Simulation summary

According to r2SCAN+rVV10, GaGeTe (space group R-3m) has an energy of formation of -0.3 eV per atom.
According to r2SCAN+rVV10, CuTaO3 (space group R-3c) has a density of 8.90 g/cm³, an energy above competing phases of 74 meV/atom and a cohesive energy of 6.48 eV/atom.
According to GGA-PBE, CsIr2P2 (space group I4/mmm) has an energy of formation of -0.7 eV per atom.
According to GGA-PBEsol, orthorhombic Tl$_{2}$U$_{2}$O$_{7}$ (space group Imma) has a density of 8.71 g/cm³.